DFT results

r²SCAN predicts that ordered RbAuI₂.₅Cl₀.₅ [Cm] (-1% biaxial strain in the (100) plane) has a hole effective mass mh* harmonically averaged over directions of 0.300 mₑ, an elastic strain energy of 0.937 meV per atom and an avg. in-plane stress (+ = tension) of -0.346 GPa.
GGA-PBE predicts that ZrTaSiPt [Pmmm] (at 12 GPa) has a N(E) within ~0.2 eV of EF of 0.807 states/eV per atom.
GGA-PBE predicts that AuCr2GaO4 [C2/m] (remark: not the ground state) has a density of 7.472 g cm⁻³, an average nearest-neighbor distance of 2.025 Å, a unit-cell edge length a of 12.76 Å, a b-axis lattice constant of 2.984 Å, a unit cell dimension c of 5.122 Å and an angle between the a and c axes of the conventional cell of 97.83 degrees.
PBE+D3(BJ) gives As4SeS [P-3m1] (remark: doubtful: it relaxed to a cell whose proportions differ from the given one's by over 8%) a formation energy from the elements of -0.05 eV atom⁻¹.
r²SCAN gives Au₇Ag₃Sn₂Bi₃ [P3m1] a N(E) within ~0.4 eV of EF of 0.338 states/eV per atom.
GGA-PBEsol gives wurtzite ZnTe (remark: doubtful) a mean electronic dielectric constant ε∞ of 8.779. In the lab, ZnTe (F-43m) shows an electronic permittivity of 7.28 (300 K).
PET-MAD-S 1.6 (machine-learned potential) predicts that Ga₂AlAsSb₂ [Imm2] (-3% biaxial strain in the (001) plane, other dimensions held) has an elastic strain energy of 20.32 meV per atom and an avg. in-plane stress (+ = tension) of -4.321 GPa.
r²SCAN gives ordered Pd₂Ge₀.₅Si₀.₅ [P6̄] a unit-cell edge length a of 6.586 Å, a unit cell dimension c of 6.991 Å, a density of 9.987 g cm⁻³, an average nearest-neighbor distance of 2.497 Å, a smallest first-neighbour distance of germanium of 2.458 Å and a longest center-to-vertex distance in the Ge coordination polyhedron of 2.753 Å.